Computed values

Calculations on LaBi [Fm-3m] with RPBE (remark: without LO-TO splitting) yield a highest zone-center phonon frequency of 97 cm-1.
Calculations on Pd$_{3}$PtGe$_{2}$Si$_{2}$ [Pm] (-0.5% uniaxial strain along [100]) with DFT-PBE yield a density of states within about 0.2 eV of the Fermi level of 0.279 states/eV per atom.
With DFT-HSE06, we obtain for a two-dimensional structure of GeSb$_{2}$Te$_{4}$ (remark: doubtful: the step to a band edge, which was taken from another method's bands, may not hold here) a computed band gap of 0.50 eV.
Calculations on Pb2BiVO6 [P4/mmm] (at 3 GPa) with DFT-PBEsol (remark: not the ground state; doubtful) yield a density of states at the Fermi level of 0.188 states/eV per atom.
Calculations on Cr$_{2}$Se$_{3}$O$_{9}$ [P6$_{3}$/m] with PBE+U yield a lattice constant a of 8.097 Å and a lattice constant c of 7.478 Å.
With MACE-MPA-0 (machine-learned potential), we obtain for Cu2GaAlO4 [P-3m1] (+3.6% biaxial strain in the (10-10) plane) a volume of 11.4 Å³/atom.
Calculations on NaBi [P4/mmm] (at 0.5 GPa) with DFT-PBE (remark: without LO-TO splitting) yield a highest zone-center phonon frequency of 173 cm-1.
Calculations on Ga$_{2}$AsBi [R3m] with MACE-MPA-0 (machine-learned potential) yield an energy relative to the P3m1 structure of -6.70 meV/atom.
Calculations on AgCuIn$_{4}$ [I422] with DFT-r2SCAN (remark: without LO-TO splitting) yield a highest zone-center phonon frequency of 184 cm-1.
Calculations on ZrSi$_{2}$N$_{4}$ [Pm] (-2% uniaxial strain along [100]) with PBE0 yield a computed band gap of 4.02 eV.
Calculations on GeTi$_{3}$O$_{8}$ [Cmmm] with rev-vdW-DF2 yield a mean electron effective mass of 0.83 m_e.
With SevenNet-0 (machine-learned potential), we obtain for a two-dimensional structure of Mg$_{2}$SnBr$_{6}$ (-1.5% biaxial strain in its plane) an energy relative to the unstrained cell of 2.164 meV/atom and a mean in-plane stress, positive in tension of -0.500 N/m.